r2SCAN with semicore states gives an In atom (bonded to 6 O at 2.12 to 2.39 Å) in amorphous In-Ga oxide (In:Ga = 1:2) (defect-free, quenched sample 3) (remark: such values missed their lab check, which had only other elements; a learned potential made the glass; the sign means little, as η is near 1) an indium-115 quadrupolar coupling C_Q of 160 MHz.
LAK on r2SCAN geometries predicts that an In atom (bonded to 6 O; 3.09 Å from the defect) at an O vacancy with one H 3.4 Å away (charge -1; as H on metal; the missing O was bonded to 2 In, 1 Ga and 1 Zn; the metals nearest to the vacant site are In at 1.9 Å, In at 1.9 Å, In at 2.5 Å, Zn at 2.5 Å and Ga at 3.3 Å) in amorphous oxide with a metal composition of In:Ga:Zn = 3:1:1 (remark: such values missed their lab check, which had only other elements; a learned potential made the glass; metals trap two of the electrons, and in HSE06 such forms are almost never as stable as charge +1) has an indium-115 quadrupolar coupling C_Q of 277 MHz.
HSE06 on r2SCAN geometries predicts that an In atom (bonded to 6 O; 3.72 Å from the defect) at interstitial H (charge -1; as a hydroxyl; nearest metals In at 2.5 Å, In at 2.7 Å, In at 2.8 Å, Ga at 2.8 Å and Ga at 2.9 Å) in amorphous oxide with a metal composition of In:Ga:Zn = 10:1:1 (remark: such values missed their lab check, which had only other elements; a learned potential made the glass; it may ionize in a larger cell; metals trap two of the electrons, and in HSE06 such forms are almost never as stable as charge +1) has an indium-115 quadrupolar coupling C_Q of 149 MHz.
LAK on r2SCAN geometries gives an In atom (bonded to 6 O at 2.15 to 2.37 Å) in amorphous In-Ga-Zn oxide (In:Ga:Zn = 3:2:1) (defect-free, quenched sample 7) (remark: such values missed their lab check, which had only other elements; a learned potential made the glass) an indium-115 quadrupolar coupling C_Q of -67 MHz.
r2SCAN with semicore states gives an In atom (bonded to 5 O at 2.08 to 2.17 Å) in amorphous indium gallium oxide with an atomic In:Ga ratio of 1:1 (sample 8, generated by quenching, no defect introduced) (remark: such values missed their lab check, which had only other elements; a learned potential made the glass) an indium-115 quadrupolar coupling C_Q of 205 MHz.
LAK on r2SCAN geometries predicts that an In atom (bonded to 4 O; to 5 O without the defect; 3.43 Å from the defect) at interstitial H (charge +1; as a hydroxyl; nearest metals Ga at 2.4 Å, In at 2.5 Å, Ga at 2.5 Å, Ga at 2.8 Å and Ga at 3.0 Å) in amorphous oxide with a metal composition of In:Ga:Zn = 2:3:1 (remark: such values missed their lab check, which had only other elements; a learned potential made the glass; includes a lasting rearrangement of the glass; the sign means little, as η is near 1) has an indium-115 quadrupolar coupling C_Q of 151 MHz.
HSE06 on r2SCAN geometries predicts that an In atom (bonded to 4 O; to 5 O without the defect; 2.73 Å from the defect) at interstitial H (charge -1; as a hydroxyl; nearest metals In at 2.6 Å, In at 2.7 Å, In at 2.7 Å, In at 2.8 Å and In at 2.9 Å) in In<sub>2</sub>O<sub>3</sub> in the amorphous state (remark: such values missed their lab check, which had only other elements; a learned potential made the glass; it may ionize in a larger cell; metals trap two of the electrons, and in HSE06 such forms are almost never as stable as charge +1; includes a lasting rearrangement of the glass) has an indium-115 quadrupolar coupling C_Q of -229 MHz.
r2SCAN gives an In atom (bonded to 5 O and 1 H; to 6 O without the defect; 2.09 Å from the defect) at an O vacancy holding two H (charge +2; as one H on metal and a hydroxyl; the missing O was bonded to 4 In; nearest metals In at 2.2 Å, In at 2.2 Å, In at 2.5 Å, Zn at 3.0 Å and In at 3.1 Å) in amorphous oxide with a metal composition of In:Ga:Zn = 2:1:3 (remark: such values missed their lab check, which had only other elements; a learned potential made the glass; includes a lasting rearrangement of the glass) an indium-115 quadrupolar coupling C_Q of -160 MHz and an electric field gradient asymmetry parameter of 0.56.
HSE06 on r2SCAN geometries predicts that an In atom (bonded to 5 O; 3.92 Å from the defect) at an O vacancy holding two H (charge +2; as one H on metal and a hydroxyl; the missing O was bonded to 4 In; nearest metals In at 1.9 Å, In at 2.4 Å, In at 2.5 Å, In at 2.9 Å and Zn at 3.5 Å) in amorphous In-Zn oxide (In:Zn = 2:1) (remark: such values missed their lab check, which had only other elements; a learned potential made the glass) has an indium-115 quadrupolar coupling C_Q of 369 MHz.
HSE06 on r2SCAN geometries gives an In atom (bonded to 5 O; 3.85 Å from the defect) at interstitial H (charge -1; as H on metal; nearest metals In at 1.7 Å, In at 1.8 Å, In at 2.7 Å, Zn at 3.4 Å and Zn at 3.6 Å) in amorphous indium zinc oxide with an atomic In:Zn ratio of 5:1 (remark: such values missed their lab check, which had only other elements; a learned potential made the glass; usually not the lowest form at this charge) an indium-115 quadrupolar coupling C_Q of -191 MHz.
LAK on r2SCAN geometries gives an In atom (bonded to 5 O; 1.96 Å from the defect) at an O vacancy (charge +2; the missing O was bonded to 3 In and 1 Zn; nearest metals In at 2.0 Å, Zn at 2.3 Å, In at 2.4 Å, In at 2.7 Å and In at 3.5 Å) in amorphous indium zinc oxide with an atomic In:Zn ratio of 1:3 (remark: such values missed their lab check, which had only other elements; a learned potential made the glass; includes a lasting rearrangement of the glass) an indium-115 quadrupolar coupling C_Q of 254 MHz.
r2SCAN predicts that an In atom (bonded to 6 O; to 7 O without the defect; 2.33 Å from the defect) at an O vacancy (charge 0; the missing O was bonded to 1 In and 2 Ga; nearest metals Ga at 1.5 Å, Ga at 1.6 Å, In at 2.3 Å, Zn at 2.9 Å and Zn at 2.9 Å) in amorphous In-Ga-Zn oxide (In:Ga:Zn = 1:2:1) (remark: such values missed their lab check, which had only other elements; a learned potential made the glass) has an indium-115 quadrupolar coupling C_Q of -139 MHz and an electric field gradient asymmetry parameter of 0.89.